Within r2SCAN, the (0001) Pd2 Sc2 Sn1 surface (R-3m, rhombohedral) (4.9 Å slab) is found to have a work function φ of 3.00 eV. Within PBEsol, the (100) Sb1 Sc2 Se1 surface (Pnma, orthorhombic) (13.5 Å slab) is found to have a work function φ of 4.15 eV.